Computed values

rev-vdW-DF2 run on HI* dissociation into H* and I* on F-covered Ir(111) (13.6 F atoms nm⁻²), lateral cell area: 1.03 nm² (remark: this method missed its lab check on clean surfaces' barriers; any barrier to entering the layer is left out) finished: apparent activation energy relative to the gas-phase reactant = -1.35 eV
optB88-vdW//rev-vdW-DF2 run on the reaction (CH3)3CNH2* → CH3C(CH2)(CH3)NH2* + H* on Mo(110) precovered with 2.3 (EtCp) per nm², 1.75 nm² cell (remark: the same calculation in rev-vdW-DF2 missed its lab check on clean surfaces' barriers; any barrier to entering the layer is left out) finished: apparent activation energy relative to the gas-phase reactant = -0.03 eV